HSE06 predicts that Tc at a substitutional site in elemental silicon-I (charge 0, spin 1/2, about D2d symmetry, nucleus: Si with 3 Si at 2.36 Å and 1 Tc at 2.37 Å, 2.37 Å from the atom with the most spin, mean of 4 alike) (remark: the isotropic part lacks core polarization) has an isotropic ²⁹Si hyperfine coupling a of 40.6 MHz and an axial ²⁹Si hyperfine coupling b (A∥ = a + 2b) of 2.26 MHz.